Calculated properties

zinc blende ZnTe, titanium interstitial defect ($\mathrm{Ti_{i}}$) by HSE06 → Ti–Zn nearest-neighbour bond length for charge +2 2.83 angstrom, Ti–Zn nearest-neighbour bond length for charge +1 2.78 angstrom